Calculated properties

Compound & Space group & Functional & Hill shear modulus [GPa] & Hill Young's modulus E$_H$ [GPa] \\
\hline
Al5 Mg2 & C2/m, #12 & PET-OMAD-S (machine-learned potential) & 26.98 & 70.52 \\